Crystal	Theory	Remark	Result
W (110) on an AlF3 (01−12) substrate	r2SCAN+rVV10	-	spacing 2.08 Å
P4_2/mnm CoGa3 (001) deposited on Pm-3m Ti3InN (100)	r2SCAN+rVV10	-	work of separation 3.33 J/m²; shortest distance across 2.28 Å; contact potential 1.10 eV
P6_3mc InN (10-10)/Fm-3m ThO2 (111) junction	r2SCAN+rVV10 with HSE06 band edges	-	valence offset (film less substrate) 1.78 eV; conduction offset (film less substrate) -3.57 eV
LaGe on c-BN(001)	r2SCAN meta-GGA	-	interface energy 2.68 J/m²
I-42d ZnGeAs2 (101)/I-42d CdSiAs2 (101) junction, fit 2	HSE06 hybrid DFT	not checked against measurements	valence offset (film less substrate) 0.26 eV; conduction offset (film less substrate) -0.15 eV
YGa on H-terminated diamond(111)	r2SCAN meta-GGA	-	interface energy -0.16 J/m²
MoxW1−xTe2 (x = 0.25)/MoSeS vdW heterojunction	HSE06 with r2SCAN's spin-orbit shift	-	calculated lower sheet's gap 1.938 eV; calculated upper sheet's gap 1.223 eV
GaTe on ZrSe3	r2SCAN+rVV10	-	binding energy 14.32 meV/Å²; spacing 3.682 Å; interface dipole -0.063 eV
Ni (111) on a SrMoO4 (001) substrate	r2SCAN+rVV10 with HSE06 band edges	-	electron barrier 1.04 eV
a-La0.9Sc0.1O1.5 on a Ga2AsP substrate	r2SCAN with hybrid band edges	a learned potential made the glass; this method failed its lab check	electron barrier 1.452 eV; hole barrier 1.725 eV
TiAl/SiGe (110)	r2SCAN with HSE06 band edges	this method failed its lab check	electron barrier 0.49 eV; hole barrier 0.54 eV
P6_3/mmc AuSn (10-10) deposited on P6/mmm AlB2 (10-11)	r2SCAN+rVV10	-	work of separation 1.40 J/m²; shortest distance across 2.19 Å; contact potential -0.06 eV